When V_O in barium zinc platinum oxide Ba₃ZnPtO₆ (R-3c) is calculated with r2SCAN with HSE06 band edges (remark: further charges may be stable), the charge-state transition level (+/2+) referenced to the VBM is 0.53 eV, the charge-state transition level (+/2+) under the CBM is 3.78 eV, the charge-state transition level (0/+) referenced to the VBM is 1.35 eV and the charge-state transition level (0/+) under the CBM is 2.96 eV.